crystal & symmetry & system & functional & DOS within ~0.2 eV of E$_{F}$ [states/eV per atom] \\
\hline
Ta$_{2}$Nb$_{2}$AsBi$_{3}$ & C2 & biaxial ε$_{∥}$ = +2%, (001) plane & r2SCAN & 0.276 \\